DFT results

Hf2Pt9Bi (P4/mmm), neutral Pt vacancy (site 1 of 4), 24-atom cell by r²SCAN -> DOS within ~0.4 eV of E$_F$ 0.407 states/eV per atom
Rh4 Sc1 (C2/m, No. 12), La$_\text{Sc}$ center, site fraction 1/6 by r2SCAN+SOC -> DOS within ~0.4 eV of E$_F$ 1.035 states/eV per atom
molybdenum diphosphide (MoP$_2$) (Cmc2$_1$, No. 36), Ag$_\text{Mo}$ center, Ag doping level: 12.5% by HSE -> DOS within ~0.4 eV of E$_F$ 0.165 states/eV per atom
cubic niobium-three-tin, Pt$_\text{Nb}$ center, site fraction 1/24 by HISS -> DOS within ~0.4 eV of E$_F$ 0.679 states/eV per atom